Simulation summary

r2SCAN run on AgAlSnS4 (211) surface (I-4, #82) (remark: perhaps lowered by a distortion) finished: γ_surf = 0.59 J m-2
r²SCAN+rVV10 run on CuMg2GaS4 (Pmn21), (110) surface finished: γ_surf = 0.62 J m-2